compound, system, method, remark, result
an O vacancy near the interface of amorphous Al2O3 on monolayer WSe2, "4.1 Å into the amorphous Al2O3 from interface 1, at a site bonded to 4 Al, Fermi level at the VBM of monolayer WSe2, against O2 molecules", HSE06+D3(BJ), one site in one model; not checked against measurements, formation energy (charge +1) 5.14 eV; formation energy (charge 0) 6.78 eV
interstitial H near the interface of Si3N4 on the polar faces of Al0.25Ga0.75N, "0.1 Å into the amorphous Si3N4 from interface 2, the N face, (000-1), of Al0.25Ga0.75N against Si3N4, bonded to 1 N at charge +1, bonded to 1 Si at charge -1, Fermi level at the VBM of Al0.25Ga0.75N, against H2 molecules", HSE, one site in one model; includes a wider rearrangement of the stack; its depth differs with its charge; not checked against measurements, formation energy (charge -1) 3.40 eV